CuMg31O32 [P4/mmm] was studied in DFT-r2SCAN, where its calculated E_gap equals 0.8 eV.
Fe₃Pd₂ (103) [I4/mmm] was studied in DFT-r2SCAN, where its surface energy γ equals 2.0 J/m².